Compound, System, Theory, Remark, Result
hydroxylated α-cristobalite SiO₂(101) with 4.9 single silanols per nm², "reaction O-MoCl4* + MeOH → O-MoCl3(OMe)* + HCl (co-reactant's ligand exchange; following O-H* + MoCl5 → O-MoCl4* + HCl; the grafted Mo is bonded to one O of the surface), lateral cell area of 1.63 nm²", rev-vdW-DF2//r2SCAN+rVV10, r2SCAN+rVV10 missed its lab check on barriers; the saddle may be that of another motion, "energy barrier measured from the adsorbed state 0.67 eV; TS energy vs. separated reactants -0.39 eV; Eb,rev referenced to the adsorbed products 0.06 eV; ΔE‡_overall, largest rise from any state to a subsequent one, desorption step included 1.16 eV"
Si(100)-(2×1):H with one H on each dimer atom, "etch step (*Si)2(*SiH)SiH + HCl(g) → (*Si)2(*SiH)SiCl + H2(g) (HCl replacing H), A = 1.18 nm² per surface cell", ωB97M-V//r2SCAN+rVV10, r2SCAN+rVV10 missed its lab check on barriers, "energy barrier from the adsorbed state 1.37 eV; ETS relative to the separated reactants 1.18 eV; reverse barrier height referenced to the adsorbed products 2.04 eV; max_(i<j) (Ej − Ei) along the reaction path, including desorption 1.37 eV"